Simulation summary

LDA run on L12 TiAl3 (space group Pm-3m), Mg substituting for Al, 1 in 24 (remark: doubtful: it includes the strain energy of another functional's geometry) finished: substitution energy E_sub = 0.52 eV
r2SCAN+rVV10 run on alpha-SnSe (space group Pnma), sheet, 3 layers finished: average nearest-neighbor distance ⟨dNN⟩ = 2.735 Å, thickness between the outermost atoms = 14.52 Å, mean spacing of neighbouring layers = 5.777 Å
GGA-PBEsol run on CrRhPt4 (space group Cm) finished: mean atomic volume = 14.3 Å^3/atom
LDA run on orthorhombic ordered Cd₀.₇₅Hg₀.₂₅Se(110) surface (space group Pmn2₁), thickness t = 11.3 Å finished: theoretical E_gap = 0.89 eV
r2SCAN+SOC run on rhombohedral Hf₂Ti₃Al₂C₃ (space group R3m), nitrogen replacing carbon (N_C) (next to 6 Hf), substituted fraction x = 1/12 (remark: doubtful: it includes the strain energy of another functional's geometry) finished: substitution energy E_sub = -1.97 eV
HSE06 run on Ca2SnTe3 (space group P-3m1), (11-20) surface, 6.7 Å film finished: average nearest-neighbor distance ⟨dNN⟩ = 3.110 Å, separation of the film's two opposite outermost atomic planes = 4.538 Å, minimum distance between any two atoms = 3.016 Å
r²SCAN run on tetragonal CaPb (space group P4/mmm) (remark: doubtful) finished: average band velocity magnitude at EF = 10.02 10⁵ m/s
HSE06 run on MgLa2Zn3Al4 (space group P-4m2), neutral Al vacancy (site 3 of 3), 30-atom cell finished: DOS within ~0.4 eV of EF = 0.341 states/eV per atom
PET-OMAD-S (machine-learned potential) run on monoclinic ordered PbS₀.₂₅Te₀.₂₅Se₀.₅ (space group P2₁/m) finished: ΔHf = -0.48 eV/atom
r2SCAN+SOC run on orthorhombic IrGe₄(001) surface (space group Ccce), thickness t = 5.7 Å (remark: doubtful: it includes the strain energy of another functional's geometry) finished: surface energy γ = 0.93 J/m2
PBEsol+DMFT run on tetragonal CuCd₆InO₈ (space group P4̄2m), zinc replacing cadmium (Zn_Cd) (site 3 of 3), substituted fraction x = 1/12 finished: maximum dynamically screened moment of a d shell in the paramagnetic state = 0.001 μB, largest instantaneous d-shell moment m_inst = 0.169 μB
HSE06 run on tetragonal VW₂B₂ (space group P4/mbm), carbon replacing boron (C_B), substituted fraction x = 1/12 finished: substitution energy E_sub = 2.23 eV
GGA-PBEsol run on SrCaAg2As2 (space group P-3m1), (11-20) surface, 4.5 Å film finished: surface energy γ = 0.83 J/m2
GGA-PBEsol run on La3Pt2Cu4 (space group C2/m), (110) surface, 7.9 Å film finished: DOS within ~0.2 eV of EF = 0.626 states/eV per atom
r²SCAN run on orthorhombic CsMg₃CdAs₃ (space group Pmm2) finished: unit-cell edge length a = 4.472 Å, b-axis lattice constant = 4.495 Å, length of lattice vector c = 10.85 Å
HSE03 run on V2NiSi2 (space group C2/m), (001) surface, 15.2 Å film (remark: doubtful: it includes the strain energy of another functional's geometry) finished: surface energy γ = 2.68 J/m2
vdW-DF3-opt1 run on orthorhombic LaScC(010) surface (space group Pmmn), thickness t = 4.6 Å finished: DOS within ~0.2 eV of EF = 1.291 states/eV per atom
r²SCAN run on InGa3PAs3 (space group R3m), (11-20) surface, 8.1 Å film finished: ionization energy = 5.28 eV
HSE06 run on tetragonal TiTa₄Mo₅(110) surface (space group P4/mmm), thickness t = 4.5 Å (remark: doubtful: it includes the strain energy of another functional's geometry) finished: surface energy γ = 2.92 J/m2
r²SCAN run on monoclinic CoVS₃(100) surface (space group P2₁/m), thickness t = 17.5 Å finished: average nearest-neighbor distance ⟨dNN⟩ = 2.234 Å, separation of the film's two opposite outermost atomic planes = 16.99 Å, minimum distance between any two atoms = 2.120 Å
r²SCAN run on NiAs-type PtSn (space group P63/mmc), Y substituting for Pt, 1 in 16 finished: DOS within ~0.4 eV of EF = 0.404 states/eV per atom
GGA-PBEsol run on orthorhombic Ba₂AgPd₃Zn₄ (space group C222) finished: bulk modulus B0 = 63 GPa
HISS run on tetragonal SrPdZnGa₂(100) surface (space group I4̄m2), thickness t = 8.7 Å (remark: doubtful) finished: DOS within ~0.2 eV of EF = 0.496 states/eV per atom
HSE12 run on cubic ordered LaIn₀.₅Ga₀.₅(110) surface (space group Fm3̄m), thickness t = 16.2 Å finished: E_vac − EF = 3.00 eV
r²SCAN run on trigonal RbAgPtF₆ (space group P312) finished: ΔHf = -1.89 eV/atom
LDA run on monoclinic ordered Mg₀.₅Cd₀.₅Sn₂O₃ (space group Cm), neutral oxygen vacancy defect (v_O) (next to 1 Mg and 3 Sn), 36-atom cell, chemical potentials of the pure elements (remark: doubtful: it includes the strain energy of another functional's geometry) finished: formation energy E_f = 4.93 eV
OFR2 run on monoclinic rubidium tin trichloride(100) surface (space group P2₁/m), thickness t = 10.9 Å finished: theoretical Eg^dir = 3.349 eV
r2SCAN+SOC run on orthorhombic Ca₂Au₃Ga₄Al (space group C222) finished: DOS within ~0.4 eV of EF = 0.389 states/eV per atom
N12 run on TaPt (space group Cmcm), (110) surface, 10.8 Å film finished: E_vac − EF = 3.91 eV
HSEsol run on Bi2SSeI2 (space group Pm) finished: theoretical E_gap = 1.94 eV
r²SCAN run on hexagonal Hf₅Ge₃ (space group P6₃/mcm), magnesium replacing hafnium (Mg_Hf) (15-fold site), substituted fraction x = 1/20 finished: substitution energy E_sub = 1.09 eV
SG4 run on rhombohedral Hf₄MoC₃N₂ (space group R3̄m), neutral carbon vacancy defect (v_C) (next to 3 Hf and 3 Mo), 30-atom cell, chemical potentials of the pure elements (remark: doubtful: it includes the strain energy of another functional's geometry) finished: formation energy E_f = 0.51 eV